{"compound": "Dy4Cu3Ga", "space_group": "R-3m", "system": "(11-20) surface", "method": "r²SCAN", "vacuum work function [eV]": 3.40}
{"compound": "Cu3AsS4", "space_group": "#121", "method": "the study of doping limits (r2SCAN+rVV10, against HSE06's band edges)", "n-type doping limit below the conduction band minimum [eV]": 0.07, "EF − EV at the p-type doping limit [eV]": -1.09}